First-principles data

monoclinic Ba2Ga2Al2Se7S in Cm was studied in PET-OMAD-S+D3(BJ) (machine-learned potential), where its formation energy equals -1.2 eV/atom.